[PBE0-D3(BJ)//ωB97X-D3(BJ)] Cl⁻ formation from gaseous RuCl2Br2 by electron-induced ion-pair dissociation, leaving RuClBr2⁺ (remark: not checked against measurements; a ground state's spin is unsure): thermochemical threshold Eth(0 K) = 8.13 eV
[B2GP-PLYP-D3(BJ)//ωB97X-D3(BJ)] gas-phase electron-impact dissociative ionization SbO2Br + e⁻ → Br⁺ + SbO2 + 2e⁻ (remark: not checked against measurements): thermochemical threshold Eth(0 K) = 13.81 eV
[B2GP-PLYP-D3(BJ)//ωB97X-D3(BJ)] the gas-phase dissociative ionization e⁻ + InH2Me → InH2 + CH3⁺ + 2 e⁻ (remark: not checked against measurements): thermochemical threshold Eth(0 K) = 12.46 eV
[B2GP-PLYP-D3(BJ)//ωB97X-D3(BJ)] gas-phase ion-pair formation e⁻ + Ti(OiPr)4 → Ti(OiPr)3⁺ + OiPr⁻ + e⁻ (remark: not checked against measurements): thermochemical threshold Eth(0 K) = 8.66 eV
[PBE0-D3(BJ)//ωB97X-D3(BJ)] gas-phase dissociative electron attachment e⁻ + WCp(CO)2 → W(CO)2 + Cp⁻ (remark: not checked against measurements; a ground state's spin is unsure): thermochemical threshold Eth(0 K) = 3.10 eV
[r2SCAN-D4//ωB97X-D3(BJ)] dissociative electron attachment to gas-phase Si2H5 forming SiH3⁻ and SiH2 (remark: not checked against measurements): thermochemical threshold Eth(0 K) = 1.37 eV
[PBE0-D3(BJ)//ωB97X-D3(BJ)] the gas-phase dissociative ionization e⁻ + Hnacnac → CH3NHCCHC(CH3)NCH3⁺ + CH3 + 2 e⁻, parent molecule: N,N'-dimethyl-2,4-pentanediimine (enamine): thermochemical threshold Eth(0 K) = 10.17 eV
[CCSD(T)//ωB97X-D3(BJ)] gas-phase dissociative electron attachment e⁻ + SiMe2Br → SiMeBr⁻ + CH3 (remark: not checked against measurements): thermochemical threshold Eth(0 K) = 1.36 eV
[ωB97M-V//ωB97X-D3(BJ)] Br-loss channel forming SOBr⁻ in DEA to gaseous SOBr2 (remark: not checked against measurements; a ground state's spin is unsure): thermochemical threshold Eth(0 K) = -0.52 eV
[r2SCAN-D4//ωB97X-D3(BJ)] dissociative electron attachment to gas-phase Hf(NH2)2 forming NH2⁻ and Hf(NH2) (remark: not checked against measurements; the spin-orbit correction may lower a closed shell slightly too much): thermochemical threshold Eth(0 K) = 3.64 eV
[ωB97M-V//ωB97X-D3(BJ)] gas-phase ion-pair formation e⁻ + SnCpMe3 → SnMe3⁺ + Cp⁻ + e⁻ (remark: not checked against measurements): thermochemical threshold Eth(0 K) = 6.96 eV
[PBE0-D3(BJ)//ωB97X-D3(BJ)] the gas-phase dissociative ionization e⁻ + AsF → As + F⁺ + 2 e⁻ (remark: not checked against measurements): thermochemical threshold Eth(0 K) = 21.59 eV
[ωB97M-V//ωB97X-D3(BJ)] gas-phase dissociative electron attachment e⁻ + InH(OMe) → In(OMe) + H⁻ (remark: not checked against measurements): thermochemical threshold Eth(0 K) = 0.13 eV
[B2GP-PLYP-D3(BJ)//ωB97X-D3(BJ)] gas-phase dissociative electron attachment e⁻ + Te(SiMe3)2 → Te(SiMe3) + SiMe3⁻ (remark: not checked against measurements): thermochemical threshold Eth(0 K) = 2.22 eV
[CCSD(T)//ωB97X-D3(BJ)] gas-phase dissociative electron attachment e⁻ + Si(iBu)F2 → SiF2 + iBu⁻ (remark: not checked against measurements): thermochemical threshold Eth(0 K) = 1.52 eV
[B2GP-PLYP-D3(BJ)//ωB97X-D3(BJ)] the gas-phase dissociative ionization e⁻ + In(SH)2 → In(SH)⁺ + SH + 2 e⁻ (remark: not checked against measurements): thermochemical threshold Eth(0 K) = 9.84 eV
[ωB97M-V//ωB97X-D3(BJ)] e + Nb(SH) → Nb+ + SH- + e (ion-pair production, gas phase) (remark: not checked against measurements; an atom's spin-orbit lowering may be too small): thermochemical threshold Eth(0 K) = 7.84 eV
[PBE0-D3(BJ)//ωB97X-D3(BJ)] gas-phase dissociative electron attachment e⁻ + SiF4(NHMe2) → SiF4⁻ + HNMe2 (remark: not checked against measurements): thermochemical threshold Eth(0 K) = 0.76 eV
[ωB97M-V//ωB97X-D3(BJ)] gas-phase ion-pair formation e⁻ + B(OEt) → B⁻ + OEt⁺ (rearranged) + e⁻ (remark: not checked against measurements): thermochemical threshold Eth(0 K) = 12.24 eV
[B2GP-PLYP-D3(BJ)//ωB97X-D3(BJ)] Cl⁻ formation from gaseous IrCl(CO) by electron-induced ion-pair dissociation, leaving Ir(CO)⁺ (remark: not checked against measurements): thermochemical threshold Eth(0 K) = 8.51 eV
[CCSD(T)//ωB97X-D3(BJ)] the gas-phase ion-pair formation e⁻ + Ge(O)Me → GeMe⁺ + O⁻ + e⁻ (remark: not checked against measurements): thermochemical threshold Eth(0 K) = 10.30 eV
[PBE0-D3(BJ)//ωB97X-D3(BJ)] gas-phase dissociative ionization e⁻ + BHMeCl → BHMe + Cl⁺ + 2 e⁻ (remark: not checked against measurements): thermochemical threshold Eth(0 K) = 18.27 eV
[B2GP-PLYP-D3(BJ)//ωB97X-D3(BJ)] gas-phase ion-pair formation e⁻ + ZrCpH2 → ZrH2⁺ + Cp⁻ + e⁻ (remark: not checked against measurements): thermochemical threshold Eth(0 K) = 9.98 eV
[PBE0-D3(BJ)//ωB97X-D3(BJ)] the gas-phase dissociative ionization e⁻ + HfF(NH3) → Hf(NH3) + F⁺ + 2 e⁻ (remark: not checked against measurements): thermochemical threshold Eth(0 K) = 24.47 eV
[r2SCAN-D4//ωB97X-D3(BJ)] gas-phase electron-impact dissociative ionization GeH2Br2 + e⁻ → Br⁺ + GeH2Br + 2e⁻ (remark: not checked against measurements): thermochemical threshold Eth(0 K) = 15.22 eV
[ωB97M-V//ωB97X-D3(BJ)] gas-phase dissociative electron attachment e⁻ + SiF3(OPh) → SiF2(OPh) + F⁻ (remark: not checked against measurements): thermochemical threshold Eth(0 K) = 3.70 eV
[CCSD(T)//ωB97X-D3(BJ)] gas-phase dissociative ionization e⁻ + CF2=C=CF2 → C3F3⁺ + F + 2 e⁻, parent molecule: tetrafluoroallene: thermochemical threshold Eth(0 K) = 13.18 eV
[B2GP-PLYP-D3(BJ)//ωB97X-D3(BJ)] formation of the HOCO⁺/OH⁻ ion pair in electron collisions with free CO(OH)2 molecules, parent molecule: carbonic acid (remark: not checked against measurements): thermochemical threshold Eth(0 K) = 10.95 eV
[ωB97M-V//ωB97X-D3(BJ)] gas-phase electron-impact dissociative ionization WF3Cl3 + e⁻ → Cl⁺ + WF3Cl2 + 2e⁻ (remark: not checked against measurements): thermochemical threshold Eth(0 K) = 15.43 eV
[r2SCAN-D4//ωB97X-D3(BJ)] gas-phase dissociative ionization e⁻ + BaMe2 → BaMe + CH3⁺ + 2 e⁻ (remark: not checked against measurements): thermochemical threshold Eth(0 K) = 12.05 eV
[r2SCAN-D4//ωB97X-D3(BJ)] gas-phase electron-impact dissociative ionization MoO2I + e⁻ → O⁺ + MoOI + 2e⁻ (remark: not checked against measurements): thermochemical threshold Eth(0 K) = 20.16 eV
[CCSD(T)//ωB97X-D3(BJ)] the gas-phase dissociative ionization e⁻ + MgClBr → MgBr⁺ + Cl + 2 e⁻ (remark: not checked against measurements): thermochemical threshold Eth(0 K) = 12.33 eV